Computed values

a single Sn adatom on Zn(0001)
functional: transition-state theory on r2SCAN+rVV10
remark: this method missed its lab check on barriers; only a scale, as the barrier is under 3 kT
hop frequency per pathway in the easiest direction at 25 °C: 1.1e+11 s⁻¹
hop frequency per pathway in the easiest direction at 100 °C: 2e+11 s⁻¹
hop frequency per pathway in the easiest direction at 250 °C: 3.8e+11 s⁻¹
hop frequency per pathway in the easiest direction at 400 °C: 5.3e+11 s⁻¹

isolated nickel adatom on the (110) surface of copper subjected to 1.5% tensile biaxial strain
functional: transition-state theory on PBEsol with r2SCAN+rVV10's prefactor
remark: not checked against measurements; the adatom is metastable, as it's lower once it enters or rearranges the surface
hop frequency per pathway in the easiest direction at 25 °C: 2.4e+06 s⁻¹
hop frequency per pathway in the easiest direction at 100 °C: 3.9e+07 s⁻¹
hop frequency per pathway in the easiest direction at 250 °C: 9.5e+08 s⁻¹
hop frequency per pathway in the easiest direction at 400 °C: 5.6e+09 s⁻¹

Mg adatom on Ti(0001)
functional: transition-state theory on r2SCAN+rVV10 with PBEsol's prefactor
remark: this method missed its lab check on barriers
hop frequency per pathway in the easiest direction at 25 °C: 3.4e+08 s⁻¹
hop frequency per pathway in the easiest direction at 100 °C: 1.6e+09 s⁻¹
hop frequency per pathway in the easiest direction at 250 °C: 9.7e+09 s⁻¹
hop frequency per pathway in the easiest direction at 400 °C: 2.6e+10 s⁻¹

a single Ni adatom on bare TiC(100)
functional: transition-state theory on rev-vdW-DF2 with r2SCAN+rVV10's prefactor
remark: the same calculation in r2SCAN+rVV10 missed its lab check on barriers; only a scale, as the barrier is under 3 kT
hop frequency per pathway in the easiest direction at 250 °C: 4.4e+11 s⁻¹
hop frequency per pathway in the easiest direction at 400 °C: 7.3e+11 s⁻¹

a single Hf adatom on bare β-Mo2N(001)
functional: transition-state theory on RPBE with rev-vdW-DF2's prefactor
remark: the same calculation in r2SCAN+rVV10 missed its lab check on barriers
hop frequency per pathway in the easiest direction at 25 °C: 0.65 s⁻¹
hop frequency per pathway in the easiest direction at 100 °C: 190 s⁻¹
hop frequency per pathway in the easiest direction at 250 °C: 120000 s⁻¹
hop frequency per pathway in the easiest direction at 400 °C: 4.4e+06 s⁻¹

isolated H adatom on clean anatase TiO2(101)
functional: transition-state theory on HSE06//r2SCAN+rVV10 with r2SCAN+rVV10's prefactor
remark: the same calculation in r2SCAN+rVV10 missed its lab check on barriers; the program warned about an electronic state
hop frequency per pathway in the easiest direction at 25 °C: 1.2 s⁻¹
hop frequency per pathway in the easiest direction at 100 °C: 470 s⁻¹
hop frequency per pathway in the easiest direction at 250 °C: 440000 s⁻¹
hop frequency per pathway in the easiest direction at 400 °C: 2e+07 s⁻¹

single Fe atom adsorbed on monolayer MoSe2
functional: transition-state theory on rev-vdW-DF2 with r2SCAN+rVV10's prefactor
remark: the same calculation in r2SCAN+rVV10 missed its lab check on barriers; the program warned about an electronic state; assumes that the spin changes freely along the path
hop frequency per pathway in the easiest direction at 25 °C: 0.032 s⁻¹
hop frequency per pathway in the easiest direction at 100 °C: 29 s⁻¹
hop frequency per pathway in the easiest direction at 250 °C: 71000 s⁻¹
hop frequency per pathway in the easiest direction at 400 °C: 5.3e+06 s⁻¹

one adsorbed H atom on the bare (100) surface of MgO
functional: transition-state theory on PBEsol with r2SCAN+rVV10's prefactor
remark: the same calculation in r2SCAN+rVV10 missed its lab check on barriers
hop frequency per pathway in the easiest direction at 25 °C: 4.2e+07 s⁻¹
hop frequency per pathway in the easiest direction at 100 °C: 7.9e+08 s⁻¹
hop frequency per pathway in the easiest direction at 250 °C: 2.5e+10 s⁻¹
hop frequency per pathway in the easiest direction at 400 °C: 1.9e+11 s⁻¹

one adsorbed Ni atom on the bare (100) surface of TaC
functional: transition-state theory on RPBE with r2SCAN+rVV10's prefactor
remark: the same calculation in r2SCAN+rVV10 missed its lab check on barriers
hop frequency per pathway in the easiest direction at 25 °C: 8.6e+06 s⁻¹
hop frequency per pathway in the easiest direction at 100 °C: 9.4e+07 s⁻¹
hop frequency per pathway in the easiest direction at 250 °C: 1.4e+09 s⁻¹
hop frequency per pathway in the easiest direction at 400 °C: 6.4e+09 s⁻¹

Ni/Rh(111) (single adatom, 1.5% biaxial compression)
functional: transition-state theory on PBEsol
remark: not checked against measurements; functionals disagree on its spin; only a scale, as the barrier is under 3 kT
hop frequency per pathway in the easiest direction at 400 °C: 1.8e+11 s⁻¹

Bi adatom on Ta(100)
functional: transition-state theory on PBEsol with r2SCAN+rVV10's prefactor
remark: the same calculation in r2SCAN+rVV10 missed its lab check on barriers
hop frequency per pathway in the easiest direction at 25 °C: 2.3e-17 s⁻¹
hop frequency per pathway in the easiest direction at 100 °C: 1.7e-11 s⁻¹
hop frequency per pathway in the easiest direction at 250 °C: 7.9e-05 s⁻¹
hop frequency per pathway in the easiest direction at 400 °C: 0.40 s⁻¹

P adatom on Au(100)
functional: transition-state theory on r2SCAN+rVV10
remark: this method missed its lab check on barriers
hop frequency per pathway in the easiest direction at 25 °C: 0.00023 s⁻¹
hop frequency per pathway in the easiest direction at 100 °C: 0.42 s⁻¹
hop frequency per pathway in the easiest direction at 250 °C: 2100 s⁻¹
hop frequency per pathway in the easiest direction at 400 °C: 240000 s⁻¹